* a Σ17(530) grain boundary in Cu, second form, with S for its roomy atom: PET-MAD (a learned potential, grain ang: 18, relaxed ang: 13) average segregation energy per defect -0.542 eV, γGB 1.03 J m⁻², excess volume 0.817 Å
* Σ5(310) grain boundary in Mo with S in hole 1 and its roomy atom taken out and its tight atom taken out, in a 2-fold cell: PET-MAD (a learned potential) average segregation energy per defect -1.58 eV, excess volume 0.937 Å
* Mo Σ5(310) GB with interstitial C (site 2) and substitutional C (large-volume site) in a 2× supercell: PET-MAD (a learned potential) average segregation energy per defect -0.156 eV, excess volume 0.629 Å
* Σ17(530) tungsten grain boundary with sulfur in interstice 1 and chlorine replacing the host atom at the compact site: PET-MAD (a learned potential) average segregation energy per defect -2.98 eV, γGB -0.799 J m⁻², excess volume 1.37 Å
* (20-23) GB in Ru (configuration 2) with interstitial S at site 1: r2SCAN average segregation energy per defect -2.42 eV, γGB 0.674 J m⁻², excess volume 0.565 Å, area-specific resistance 0.8516 fΩ m²
* a (10-12) grain boundary in Ru with its roomy atom taken out: r2SCAN (our DFT code, on a learned potential's structure, mesh ang: 32) average segregation energy per defect -0.416 eV, γGB 3.30 J m⁻²
* Σ3(111) GB in Mo with a vacancy at its large-volume site, in a 2× supercell: PET-MAD (a learned potential) average segregation energy per defect -1.85 eV, excess volume 0.219 Å
* a Σ19(116) grain boundary in Cu, second form, with O in hole 1: PET-MAD (a learned potential, grain ang: 20, relaxed ang: 15) average segregation energy per defect -0.791 eV, γGB 0.491 J m⁻², excess volume 0.304 Å
* Cu Σ9(221) grain boundary co-doped with C (interstitial sites 1 and 2 + open substitutional site) and S (compressed substitutional site): PET-MAD (a learned potential) average segregation energy per defect -0.708 eV, γGB -1.49 J m⁻², excess volume 1.84 Å
* Σ5(210) grain boundary in rhodium with sulfur atoms occupying interstices 1 and 2: PET-MAD (a learned potential) average segregation energy per defect -1.54 eV, γGB -1.67 J m⁻², excess volume 2.32 Å
* Σ5(210) grain boundary in Cu, second form, with its roomy atom taken out, in a 2-fold cell: PET-MAD (a learned potential) average segregation energy per defect 0.0667 eV, γGB 1.41 J m⁻², excess volume 0.455 Å
* W Σ5(310) STGB with Si_W at the loose site: r2SCAN average segregation energy per defect -1.10 eV, excess volume 1.20 Å, area-specific resistance 1.974 fΩ m²
* (20-23) grain boundary in ruthenium where O occupies void 1, S replaces the host atom at the spacious site and the compressed lattice site is vacant: PET-MAD (a learned potential) average segregation energy per defect -1.68 eV, γGB 0.0348 J m⁻², excess volume 1.04 Å
* Σ13(510) grain boundary in Mo with O in hole 1 and its tight atom taken out: PET-MAD (a learned potential) average segregation energy per defect -2.38 eV, γGB 0.344 J m⁻², excess volume 0.467 Å
* Mo Σ11(332) with C_i at GB site 3, C_Mo at the loose site and O_Mo at the tight site: PET-MAD (a learned potential) average segregation energy per defect -0.79 eV, excess volume 1.41 Å
* Σ9(221) grain boundary in Cu with C in hole 1 and C in hole 3 and C for its roomy atom and C for its tight atom: r2SCAN average segregation energy per defect -0.772 eV, γGB -1.72 J m⁻², excess volume 1.51 Å, area-specific resistance 1.744 fΩ m²
* Σ11(113) grain boundary in cobalt with phosphorus replacing the host atom at the most spacious site: r2SCAN average segregation energy per defect -0.236 eV, γGB 0.187 J m⁻², excess volume 0.997 Å, area-specific resistance 0.9757 fΩ m²
* Ru(10-12) GB with C_i at site 3: r2SCAN average segregation energy per defect -0.158 eV, excess volume 0.526 Å
* Σ13(134) grain boundary in iridium with sulfur replacing the host atom at the expanded site and silicon replacing that at the compressed site: PET-MAD (a learned potential) average segregation energy per defect -0.867 eV, γGB 0.953 J m⁻², excess volume 1.14 Å
* Σ19(116) grain boundary in W with Cl in hole 1 and Cl in hole 3 and its tight atom taken out: PET-MAD (a learned potential) average segregation energy per defect -3.26 eV, γGB -0.985 J m⁻², excess volume 1.50 Å
* a (11-23) grain boundary in Ru with O in hole 1: r2SCAN (VASP, on a learned potential's structure, coarse mesh) average segregation energy per defect -1.85 eV, γGB 0.837 J m⁻²
* Ru (10-14) grain boundary with substitutional F at the tight site: PET-MAD (a learned potential) average segregation energy per defect -2.03 eV, γGB 0.376 J m⁻², excess volume 0.567 Å
* Σ11(113) grain boundary in Ir with F for its roomy atom and B for its tight atom, in a 2-fold cell: PET-MAD (a learned potential) average segregation energy per defect -0.397 eV, γGB -0.0662 J m⁻², excess volume 1.25 Å
* Σ7 twist (111) grain boundary in Cu with Si in hole 3 and its tight atom taken out: PET-MAD (a learned potential) average segregation energy per defect -0.624 eV, γGB 0.345 J m⁻², excess volume 0.411 Å
* Ru (10-11) grain boundary with interstitial C at site 2 and substitutional S at the loose site: PET-MAD (a learned potential) average segregation energy per defect 0.0328 eV, γGB 0.478 J m⁻², excess volume 1.68 Å
* Σ3(112) boundary in iridium containing an interstitial phosphorus impurity at site 1: PET-MAD (a learned potential, grain ang: 16, relaxed ang: 12) average segregation energy per defect -0.876 eV, γGB 0.0981 J m⁻², excess volume 0.768 Å
* Σ3(111) boundary in rhodium containing an interstitial hydrogen impurity at site 1: LDA (Quantum ESPRESSO, on a learned potential's structure, mesh ang: 48) average segregation energy per defect -0.0310 eV, γGB 0.0107 J m⁻²
* Ru(11-24) GB with B_i at site 1: PET-MAD (a learned potential) average segregation energy per defect -2.28 eV, γGB 0.564 J m⁻², excess volume 0.419 Å
* Cu Σ11(113) GB with B and H co-segregated to interstitial sites 1 and 2 respectively: PET-MAD (a learned potential, grain ang: 18, relaxed ang: 12) average segregation energy per defect -0.376 eV, γGB -0.794 J m⁻², excess volume 0.680 Å
* Σ17(530) boundary in tungsten containing Cl in interstitial void 1, P in interstitial void 3 and a monovacancy in place of the tightly packed atom: PET-MAD (a learned potential) average segregation energy per defect -2.68 eV, γGB -0.202 J m⁻², excess volume 1.33 Å
* Σ9(114) tungsten grain boundary containing an interstitial nitrogen impurity at position 1: r2SCAN average segregation energy per defect -2.32 eV, γGB 0.867 J m⁻², excess volume 0.403 Å
* C-segregated Σ3(111) Ir GB (2-fold cell, interstitial site 1): r2SCAN (our DFT code, relaxing) average segregation energy per defect -0.991 eV, γGB -1.07 J m⁻², excess volume 0.566 Å